Calculated properties

crystal  system  functional  remark  result
4H-SiC  zinc substitutional on silicon, 4H polytype, charge +1, spin 3/2, on the hexagonal site of Si, about C3v symmetry  HSE06  -  summed spin population Σρ(C) 2.66 electrons; summed spin population Σρ(Si) 0.11 electrons; summed spin population Σρ(Zn) 0.23 electrons
SiIN(C(CH3)(NCH3))(CH3) on Co/Si-terminated CoSi(100)  -  rev-vdW-DF2  an adsorbate has partly split; close to its periodic image, so may depend on the cell's size  intra-adsorbate C–C bond length 1.51 Å; internal N-Si bond length of the adsorbate 1.79 Å; internal Si-I bond length of the adsorbate 2.96 Å